Computed values

| Compound | Case | Method | Remark | Mean Ru-N bond length between added atoms and the substrate [Å] | Mean Ru-Si bond length between added atoms and the substrate [Å] |
|---|---|---|---|---|---|
| Si3N4-capped hcp Ru(0001) with a thin, melt-quenched cap | layer areal density 48 atoms/nm², average of 2 samples, 101 Å² in-plane cell | r2SCAN meta-GGA | a learned potential made the layer | 2.06 | 2.66 |